Calculated properties

- rhombohedral PdPtBr4 [R-3]: DFT-HSE06 calculated band gap 1.97 eV
- orthorhombic CoFe3Al2O8 [C222_1]: r²SCAN+U theoretical density 4.74 g/cm3, formation energy with respect to competing phases 17 meV/atom
- B-Ta2O5: DFT-r2SCAN net magnetization 0.00 μ_B/atom
- TiO2 [Pmmn]: DFT-r2SCAN calculated smallest direct gap 3.48 eV; vs expt.: TiO2 (anatase, I41/amd): smallest direct gap = 3.5 eV